Computed values

According to r2SCAN, La3MgZn4 in R-3m has an average Bader charge of La of 1.15 e, an average Bader charge of Mg of 1.34 e and an average Bader charge of Zn of -1.19 e. At the r2SCAN level, RaEu2F8 in C2/m shows an energy above the convex hull of 0.0 meV atom⁻¹, an energy of cohesion of 5.22 eV per atom, a volumetric mass density of 6.80 g/cm3 and a ΔH_f (incl. SOC) of -4.065 eV per atom.